DFT results

Mg2P2Se6 (space group R-3)
functional: r²SCAN+rVV10
magnetization M: 0.0 μB/atom

thallium copper indium selenide TlCu2InSe4 (space group I-42m)
functional: HSE06 with spin-orbit coupling
HSE06 direct–fundamental gap difference including SOC: 0.00 eV
SOC-induced band gap narrowing (HSE06): 0.08 eV

titanium copper germanide TiCuGe (space group P63/mmc)
functional: r2SCAN meta-GGA
B0: 146 GPa

Li6Mn3O2F8 (space group P-4m2)
functional: r²SCAN+U
maximum on-site magnetic moment: 4.14 μB
Js: 0.00 T
energy advantage of parallel spin alignment over the best alternative arrangement: -66 meV per magnetic atom

CaNi6 intermetallic (space group I4/mmm)
functional: r2SCAN meta-GGA
volume per atom: 13 Å³/atom

lanthanum magnesium vanadium oxide La2MgVO6 (space group P21/c)
functional: r²SCAN+U
density ρ: 6.22 g/cm³
decomposition energy (negative if stable): -26 meV/atom

mercury tantalum oxide HgTa2O6 (space group P42/mnm)
functional: HSE06 hybrid DFT
calculated energy gap: 4.0 eV

aluminium metaborate (space group C2)
functional: HSE06 hybrid DFT
formation energy: -2.6 eV per atom

iron chromium oxide Fe3CrO6 (space group P-1)
functional: r²SCAN+U
formation energy: -1.9 eV per atom

potassium iron telluride KFe2Te3 (space group P21/m)
functional: r2SCAN meta-GGA
formation energy: -0.5 eV per atom

Bi2GeO5 (space group Cmc21)
functional: DD-r²SCANH with spin-orbit coupling
calculated energy gap: 4.2 eV
expt.: Bi2GeO5 (orthorhombic, Cmc21): optical gap 3.35 eV (powder, nanostructure, from absorption edge near 370 nm, nanosheet microflowers, UV-vis diffuse reflectance)

Eu2IBrF2 (space group P4mm)
functional: BEEF-vdW
remark: the magnetic order is undecided
magnetization M: 0.0 μB/atom

caesium hexafluorozirconate (space group P-3m1)
functional: r²SCANh
magnetization M: 0.0 μB/atom

La4I9Br3 (space group P1)
functional: HSE06 hybrid DFT
calculated lowest direct bandgap: 3.44 eV

LiAlSiS4 (space group I-4)
functional: DFT (PBE)
formation energy: -1.0 eV per atom

cerium nickel germanide CeNiGe (space group P63/mmc)
functional: PBEsol with Hubbard-I f levels
calculated Eg in the Hubbard-I limit (zero or 4f-level-limited): 0.0 eV